Within DFT (r2SCAN), Cu at the Zr position (Cu_{Zr}) in rocksalt zirconium mononitride (remark: not checked against measurements) is found to have a lowest eigenvalue of the elastic dipole tensor (positive for lattice expansion) of -2.8 eV, an intermediate eigenvalue of the elastic dipole tensor (positive for lattice expansion) of -2.8 eV and a highest principal component of the elastic dipole tensor, P_max (positive for expansion of the host) of -1.3 eV.
Lu on Hf's site next to Ta on Hf's site in monoclinic HfO2 (P21/c) (charge +1, spin 1/2, about C1 symmetry, nucleus: Lu with 7 O at 2.15 to 2.33 Å, part of the defect, 2.33 Å from the atom with the most spin) was studied in hybrid DFT (HSE06), where its integrated spin magnetization in the atom's Voronoi volume equals -0.003 electrons, its integrated s spin density inside the atomic PAW sphere equals -0.001 electrons, its net p-electron spin within the atom's projector augmented-wave sphere equals -0.001 electrons, its d-projected spin magnetization within the atom's PAW sphere equals -0.006 electrons and its atomic f spin population ρ_f (PAW sphere) equals 0.003 electrons.